Relaxed structures from a DFT study of a Ga vacancy near the interface of Al2SiO5 on GaN(0001)

They can include metastable forms and reference structures, such as a clean host or a free molecule. Learned potentials proposed many of the starting structures, and made any amorphous part.

A periodic cell (Al60Ga149H8N150O152Si30, charge -3), relaxed in HSE06:
549
Lattice="11.037 11.47 0 -11.92 11.47 0 0.5053 -0.5656 23.5528" pbc="T T T"
N -4.248 8.609 0.033
N -10.491 10.141 0.049
N -8.339 12.396 0.024
N 3.142 12.397 0.04
N 0.459 1.666 0.054
N 2.69 3.963 0.068
N -3.414 5.553 0.086
N -1.198 7.849 0.069
N 7.236 8.606 0.053
N 0.994 10.135 0.051
N -2.1 10.876 0.073
N 9.374 10.874 0.084
N 0.026 13.139 0.07
N 2.252 15.439 0.104
N -3.844 17.026 0.08
N -1.64 19.324 0.075
Ga 3.633 7.535 0.526
Ga -3.464 12.202 0.492
Ga 8.009 12.192 0.514
Ga -6.542 12.967 0.497
Ga 4.939 12.963 0.509
Ga -4.351 15.205 0.546
Ga 3.191 19.008 0.549
Ga -0.801 3.008 0.641
Ga 1.408 5.295 0.609
Ga -1.608 6.004 0.608
Ga -4.787 6.833 0.627
Ga -5.634 9.834 0.56
Ga 5.842 9.831 0.564
Ga -8.665 10.558 0.597
Ga 2.818 10.554 0.596
Ga 7.123 15.204 0.559
Ga -7.418 15.983 0.569
Ga 4.065 15.987 0.598
Ga -2.049 17.482 0.627
Ga -5.23 18.294 0.625
Ga 0.584 8.329 0.655
Ga -2.551 9.084 0.717
Ga -11.818 11.386 0.724
Ga -0.334 11.381 0.721
Ga -9.684 13.667 0.68
Ga 1.8 13.664 0.703
Ga -1.235 14.476 0.658
Ga 0.979 16.774 0.653
Ga 0.141 19.808 0.673
Ga -2.988 20.556 0.735
N -3.884 3.74 2.521
N -7.865 7.564 2.54
N 3.614 7.564 2.513
N -5.635 9.882 2.521
N 5.845 9.884 2.522
N -3.451 12.162 2.467
N 8.026 12.158 2.489
N -6.526 12.917 2.466
N 4.955 12.916 2.484
N -4.322 15.212 2.504
N -7.413 15.969 2.53
N -0.794 2.981 2.582
N 1.422 5.296 2.555
N -1.656 6.04 2.561
N -4.759 6.813 2.58
N 0.558 8.335 2.58
N -2.537 9.103 2.631
N -8.724 10.618 2.551
N 2.757 10.62 2.552
N -11.827 11.381 2.635
N -0.348 11.382 2.634
N -9.632 13.664 2.597
N 1.85 13.665 2.622
N -1.23 14.454 2.595
N 4.068 15.969 2.563
N 0.987 16.769 2.596
N -2.091 17.515 2.572
N -5.199 18.283 2.571
N 0.119 19.807 2.599
N -2.973 20.573 2.643
Ga -2.567 2.47 3.183
Ga 2.748 4.001 3.185
Ga -0.335 4.768 3.209
Ga -3.434 5.528 3.183
Ga -6.533 6.292 3.182
Ga 4.942 6.288 3.165
Ga 1.882 7.06 3.219
Ga -1.208 7.817 3.228
Ga -4.327 8.597 3.207
Ga 7.153 8.595 3.208
Ga -7.4 9.345 3.184
Ga 4.079 9.338 3.175
Ga -10.475 10.122 3.247
Ga 1.002 10.114 3.237
Ga -2.134 10.902 3.224
Ga 9.351 10.9 3.239
Ga -5.206 11.66 3.165
Ga 6.272 11.654 3.181
Ga -8.279 12.399 3.192
Ga 3.202 12.394 3.204
Ga -3.013 13.939 3.174
Ga -6.091 14.702 3.157
Ga 5.392 14.698 3.175
Ga 2.309 15.469 3.21
Ga -0.78 16.24 3.227
Ga -3.877 16.998 3.177
Ga 1.443 18.538 3.249
Ga -1.648 19.29 3.245
Ga 0.527 1.707 3.251
Ga 0.084 13.173 3.258
N -2.551 2.465 5.133
N 2.743 3.992 5.125
N -0.334 4.759 5.143
N -3.432 5.524 5.134
N -6.532 6.291 5.135
N 4.948 6.295 5.106
N 1.866 7.065 5.147
N 7.16 8.601 5.146
N -7.406 9.354 5.141
N 4.076 9.355 5.126
N -5.196 11.651 5.114
N 6.281 11.652 5.135
N -8.29 12.399 5.132
N -2.993 13.93 5.117
N -6.084 14.701 5.097
N 5.394 14.699 5.128
N -3.865 17 5.115
N 0.538 1.699 5.184
N -1.214 7.83 5.166
N -4.326 8.595 5.151
N -10.488 10.126 5.186
N 0.988 10.124 5.176
N -2.119 10.897 5.162
N 9.368 10.894 5.176
N 3.192 12.404 5.154
N 0.097 13.169 5.194
N 2.304 15.461 5.161
N -0.775 16.231 5.164
N 1.43 18.536 5.187
N -1.649 19.303 5.182
Ga 0.1 -0.08 5.843
Ga 2.318 2.216 5.81
Ga -0.781 2.983 5.798
Ga -3.876 3.737 5.773
Ga 4.51 4.512 5.775
Ga 1.439 5.275 5.792
Ga -1.656 6.033 5.774
Ga -4.767 6.802 5.771
Ga 6.71 6.8 5.762
Ga -7.831 7.575 5.807
Ga 3.639 7.566 5.786
Ga 0.56 8.337 5.821
Ga -2.557 9.105 5.788
Ga 8.921 9.101 5.809
Ga -5.648 9.876 5.797
Ga 5.83 9.859 5.8
Ga -8.719 10.629 5.829
Ga 2.76 10.614 5.819
Ga -0.35 11.382 5.827
Ga -3.445 12.166 5.805
Ga 8.044 12.162 5.805
Ga -6.529 12.926 5.769
Ga 4.953 12.921 5.788
Ga 1.869 13.677 5.818
Ga -1.24 14.447 5.798
Ga -4.321 15.213 5.754
Ga 4.073 15.981 5.781
Ga 0.989 16.744 5.804
Ga -2.108 17.509 5.785
Ga 0.114 19.82 5.839
N 2.313 2.197 7.744
N -0.772 2.984 7.739
N -3.875 3.731 7.721
N 4.509 4.515 7.689
N 1.436 5.292 7.711
N -1.65 6.031 7.704
N -4.773 6.795 7.714
N 6.726 6.804 7.681
N -7.827 7.566 7.748
N 3.623 7.576 7.699
N -2.559 9.105 7.728
N -5.652 9.87 7.741
N 5.83 9.863 7.744
N -3.435 12.165 7.747
N 8.056 12.161 7.747
N -6.542 12.914 7.685
N 4.944 12.928 7.729
N -1.225 14.448 7.739
N -4.295 15.218 7.671
N 4.067 15.979 7.729
N 0.998 16.747 7.746
N -2.081 17.513 7.719
N 0.094 -0.088 7.796
N 0.558 8.362 7.762
N 8.934 9.099 7.751
N -8.727 10.613 7.785
N 2.752 10.619 7.768
N -0.361 11.383 7.78
N 1.864 13.675 7.779
N 0.131 19.834 7.784
Ga -3.421 5.534 8.311
Ga -1.218 7.824 8.334
Ga -3.881 17.002 8.308
Ga 0.552 1.714 8.413
Ga -2.526 2.478 8.381
Ga 2.774 4.015 8.438
Ga -0.297 4.771 8.377
Ga -6.528 6.282 8.405
Ga 4.942 6.284 8.416
Ga 1.893 7.055 8.393
Ga -4.325 8.584 8.361
Ga 7.153 8.561 8.388
Ga -7.402 9.338 8.438
Ga 4.068 9.305 8.44
Ga 0.99 10.141 8.446
Ga -2.139 10.876 8.422
Ga 9.357 10.871 8.431
Ga -5.223 11.682 8.377
Ga 6.277 11.653 8.356
Ga -8.273 12.412 8.409
Ga 3.199 12.385 8.411
Ga 0.076 13.168 8.396
Ga -3.006 13.961 8.394
Ga -6.093 14.723 8.366
Ga 5.387 14.712 8.368
Ga 2.313 15.473 8.392
Ga -0.772 16.231 8.359
Ga 1.451 18.534 8.391
Ga -1.647 19.297 8.367
Ga -10.482 10.15 8.482
N -3.419 5.542 10.233
N 4.979 6.463 10.241
N -1.213 7.818 10.247
N -5.935 14.588 10.183
N -3.836 17.015 10.229
N -2.518 2.497 10.336
N 2.562 3.956 10.276
N -0.337 4.789 10.316
N 1.869 7.075 10.329
N -4.334 8.55 10.292
N 7.188 8.586 10.321
N -5.221 11.647 10.3
N 6.274 11.692 10.277
N -2.934 13.958 10.347
N 5.376 14.727 10.314
N -0.741 16.227 10.31
N 1.464 18.527 10.323
N -1.597 19.278 10.3
N 0.492 1.672 10.362
N -7.401 9.296 10.393
N 4.054 9.337 10.374
N 0.974 10.188 10.432
N -2.17 10.863 10.396
N 9.319 10.866 10.401
N -8.277 12.386 10.367
N 3.196 12.397 10.376
N 0.075 13.162 10.359
N 2.303 15.476 10.358
N 4.499 17.723 10.362
N -10.491 10.171 10.496
Ga -3.87 3.788 10.849
Ga -1.655 6.054 10.843
Ga -4.375 15.264 10.844
Ga -2.102 17.506 10.839
Ga 2.314 2.251 10.89
Ga 6.666 6.741 10.873
Ga -4.757 6.774 10.895
Ga 0.545 8.335 10.882
Ga -5.621 9.871 10.919
Ga 5.839 9.852 10.894
Ga -3.498 12.197 10.943
Ga 8.006 12.191 10.947
Ga 4.961 12.923 10.935
Ga -6.521 13.013 10.92
Ga 1.849 13.675 10.882
Ga 0.996 16.775 10.944
Ga 0.147 19.799 10.94
Ga -0.741 3.028 10.964
Ga 1.494 5.283 10.959
Ga -2.568 9.02 10.991
Ga 8.925 9.025 11.005
Ga -0.432 11.397 11.033
Ga 11.047 11.42 11.048
Ga -1.214 14.474 10.97
Ga 4.062 15.969 11.039
Ga -7.832 7.528 11.107
Ga 3.667 7.455 11.085
Ga -8.643 10.628 11.109
Ga 2.8 10.586 11.087
H -2.432 8.697 12.489
H -2.779 20.188 12.494
O 5.947 10.32 12.62
O 2.228 1.999 12.744
O -3.927 3.825 12.7
O -1.697 5.677 12.692
O -4.628 6.407 12.688
O 0.407 8.418 12.677
O -5.299 10.139 12.655
O 1.783 13.562 12.748
O -4.297 15.275 12.71
O -2.112 17.145 12.693
O -5.015 17.904 12.676
O -3.584 12.501 12.841
O 7.876 12.561 12.821
O -6.45 13.267 12.817
O 4.987 13.278 12.805
O 0.535 19.658 12.758
O -0.413 0.39 12.91
O -0.353 3.189 12.887
O 1.207 5.494 12.89
O 3.505 7.215 12.899
O -8.118 10.482 12.881
O 3.187 10.473 12.886
O -0.824 11.839 12.908
O -0.801 14.638 12.894
O 3.705 15.63 12.909
O 0.761 16.937 12.853
O 3.14 18.558 12.89
O 4.009 4.077 13.156
Al -4.81 13.719 13.403
Al 6.647 13.731 13.408
Al 0.621 1.787 13.508
Al -0.327 4.875 13.48
Al -3.276 5.404 13.503
Al 0.17 13.25 13.517
Al -0.764 16.32 13.462
Al -3.723 16.882 13.47
Al 3.399 13.673 13.61
Al -8.048 13.776 13.597
Al 1.717 18.151 13.769
Al 2.374 6.419 13.881
Al -2.407 11.639 13.873
Al 9.048 11.685 13.87
O 8.134 10.114 13.988
O -3.187 10.002 14.133
Si 6.446 10.07 14.089
Si 0.566 8.698 14.203
Si -4.904 9.986 14.163
Si 0.14 20.32 14.179
Al -5.112 7.008 14.3
Al 6.4 7.034 14.274
O -10.094 10.217 14.437
Si -8.569 10.846 14.365
Si 2.79 10.773 14.392
Si 3.819 16.222 14.435
O 1.27 10.126 14.508
O -1.391 20.383 14.496
Si 4.4 4.636 14.591
O -3.349 6.976 14.645
O 5.986 8.637 14.647
O -3.743 18.525 14.625
O 2.939 12.348 14.669
O -8.437 12.406 14.672
O -5.463 8.601 14.757
Al 8.852 8.662 14.822
O 5.104 17.043 14.842
O -2.7 4.447 14.871
O 5.641 5.586 14.867
O -3.18 15.98 14.896
O 1.405 7.489 14.966
O -0.82 8.331 14.99
Al -2.574 8.505 15.012
O -4.705 13.819 15.098
O 6.625 13.885 15.08
O 3.618 14.708 15.126
O 2.506 16.986 15.098
O 0.75 19.039 15.075
O 0.771 1.736 15.188
O 3.068 5.403 15.25
O -5.339 11.125 15.191
O 6.026 11.18 15.156
O 0.33 13.21 15.201
O -0.731 16.784 15.24
O -0.323 5.337 15.264
O -7.591 14.629 15.335
O -2.149 12.223 15.447
O 9.225 12.283 15.444
O -7.882 10.3 15.826
O 3.528 10.288 15.846
Si -1.731 4.816 16.038
Si -2.15 16.314 16.003
Al 0.097 6.93 16.285
O 8.63 9.28 16.393
Al -0.324 18.287 16.405
Al 1.15 0.973 16.619
O -2.84 9.148 16.556
Al 5.158 11.095 16.632
Al 0.616 12.299 16.577
Si -5.175 13.873 16.581
Si 6.219 13.914 16.579
Al -6.24 10.998 16.658
Al 3.179 13.88 16.741
O 4.854 12.993 16.84
Al -8.071 13.787 16.829
O -1.781 14.905 16.815
O -1.403 3.436 16.907
O 0.761 10.593 16.918
O -10.668 10.688 16.891
O -6.463 12.879 16.927
Al -2.35 13.089 16.857
Al 2.725 4.983 17.03
O -1.891 6.14 16.975
Al 9.05 12.875 16.994
O 1.329 15.014 16.962
Al 2.339 16.545 16.959
O -2.211 17.625 16.972
O 1.668 3.529 17.065
O -5.342 15.316 17.23
O 6.145 15.357 17.238
O 1.441 6.222 17.339
O -9.144 12.486 17.349
O 2.232 12.475 17.324
O -0.744 19.699 17.341
Al -8.797 10.658 17.361
Al 2.66 10.657 17.402
O 1.005 17.677 17.414
O -4.007 13.13 17.537
O 7.331 13.099 17.534
O -0.237 8.123 17.568
Al -0.189 14.752 17.704
O 3.555 15.363 17.743
O 3.418 18.081 17.712
Al 0.157 3.305 17.788
O 3.873 6.591 17.767
O -4.825 6.754 17.759
O 6.699 6.772 17.774
Si 8.151 9.725 17.808
O -4.951 10.074 17.812
O 6.536 10.139 17.757
O -0.185 1.437 17.902
O 3.979 3.818 17.855
O -0.665 12.896 17.852
Si -0.035 20.964 17.933
Si 0.428 9.452 18.045
Si -3.337 9.644 17.957
Al -3.104 6.698 18.249
O -9.457 9.077 18.165
O 2.066 9.092 18.228
O -7.263 10.757 18.209
O 4.224 10.817 18.209
O 8.921 11.211 18.225
Al -3.495 18.226 18.23
Al 2.351 7.32 18.42
O -2.604 11.067 18.425
Al 1.944 18.817 18.453
Si -6.2 6.884 18.557
Si 5.305 6.89 18.56
Al -6.357 15.534 18.624
Al 5.099 15.545 18.605
O 8.456 8.465 18.793
O -3.118 8.362 18.94
Al -6.06 10.042 19.243
Al 5.452 10.065 19.211
Al 10.301 11.649 19.238
O -0.605 15.596 19.153
O -0.672 21.703 19.185
O -0.2 4.12 19.284
O -2.715 5.293 19.317
O -6.555 8.283 19.319
O 4.991 8.309 19.307
O -0.162 10.28 19.259
Al -1.204 11.63 19.261
O -3.075 16.806 19.278
Al -4.338 13.181 19.392
Al 7.081 13.193 19.39
O -2.337 2.54 19.485
O -2.742 14.05 19.507
O 5.394 5.568 19.578
O 4.893 17.036 19.576
Si -1.777 4.093 19.725
O -5.678 14.277 19.652
O 5.739 14.279 19.652
Si -2.145 15.592 19.686
O 2.049 6.959 20.04
O 6.654 11.541 19.97
O -4.882 11.563 19.986
O 1.621 18.434 20.057
O -0.803 0.905 20.905
O -1.223 12.396 20.911
O -6.138 10.009 21.097
O 5.341 10.03 21.082
O 1.414 2.565 21.296
O -1.421 3.813 21.346
O 2.306 4.73 21.296
O -2.091 7.308 21.323
O -10.18 11.099 21.312
O 1.331 11.107 21.345
O 0.978 14.046 21.33
O -1.772 15.32 21.309
O 1.877 16.201 21.331
O -2.526 18.779 21.314
O -5.14 7.48 21.359
O 6.357 7.484 21.36
O -8.564 9.036 21.379
O 2.919 9.024 21.374
O 8.026 9.844 21.353
O -3.459 9.862 21.351
O -4.239 13.429 21.359
O 7.196 13.428 21.358
O -7.304 14.129 21.395
O 4.154 14.079 21.43
Al 0.436 4.234 21.532
Al -5.831 5.865 21.529
Al 5.671 5.861 21.515
O 0.268 6.029 21.473
Si 2.412 6.359 21.482
O 4.049 6.672 21.491
Al -6.882 8.423 21.537
Al 4.608 8.43 21.514
O 0.229 8.655 21.467
Si -4.741 10.808 21.485
Si 6.746 10.796 21.485
Al -2.47 13.636 21.535
Si -5.662 14.403 21.508
Si 5.784 14.396 21.529
O -5.199 15.945 21.509
O 6.232 15.939 21.513
O -0.135 17.515 21.499
Si 1.953 17.833 21.511
O 3.59 18.144 21.525
O -0.219 20.129 21.462
Al -2.067 2.127 21.553
Al 0.031 15.713 21.62
Al -3.56 8.139 21.669
Al 7.927 8.131 21.715
Al 0.824 0.994 21.756
Al 3.043 3.217 21.777
Si -9.966 9.596 21.832
Si 1.522 9.591 21.833
Al 0.395 12.464 21.768
Al 2.604 14.683 21.816
Si -0.607 7.321 21.869
Si -1.045 18.797 21.879
H -2.945 4.993 22.621
H -1.589 10.231 22.61
H 9.879 10.232 22.62
H -7.885 11.825 22.559
H 3.593 11.837 22.576
H -3.377 16.474 22.615
N -4.75 11.132 23.256
N 6.731 11.126 23.257
N -2.026 1.924 23.442
N 2.31 6.524 23.355
N -2.448 13.412 23.43
N -5.607 14.158 23.408
N 5.865 14.16 23.429
N 1.866 17.998 23.388
N 0.204 4.168 23.495
N -6.012 5.716 23.544
N 5.471 5.714 23.521
N -6.856 8.738 23.501
N 4.628 8.739 23.487
N -0.225 15.648 23.539
